Computed values

* Na2TlSb in Fm-3m: r²SCAN+rVV10 energy above hull 10 meV/atom, cohesive energy 2.26 eV/atom, density 5.89 g/cm³, formation energy with spin-orbit coupling -0.396 eV/atom
* C1 Fe1 In1 Mn2 in P4/mmm: r2SCAN shear modulus 75.6 GPa, Young's modulus 190 GPa, Poisson ratio 0.26, density 7.43 g/cm³, hydrostatic bulk modulus 129 GPa, universal anisotropy index 0.17
* Bi1 Pt2 Y5 in I4/mcm: r2SCAN states at the Fermi level 0.80 per eV per atom
* C₂₆H₃₀N₂NiO₄P₂S₄ in P1̄: r²SCAN+rVV10 field gradient Vzz (N) -6.53 ×10²¹ V/m², field gradient's asymmetry (N) 0.23, quadrupole coupling size (N) 3.23 MHz, highest NQR line (N) 2.61 MHz, field gradient Vzz (Ni) -3.40 ×10²¹ V/m², field gradient's asymmetry (Ni) 0.47